## sodium barium thorium fluoride NaBaThF7 [P2_1/m]
r2SCAN meta-GGA results
magnetic moment per atom: 0.0 μB/atom

## C2 Mg1 N3 Zr4 [P3m1]
r2SCAN meta-GGA results
magnetic moment per atom: 0.0 μB/atom

## Al1 Ge2 Na1 O6 [P2_1]
r2SCAN meta-GGA results
magnetic moment per atom: 0.0 μB/atom

## A15 Nb3Rh
r²SCAN+rVV10 results
magnetic moment per atom: 0.0 μB/atom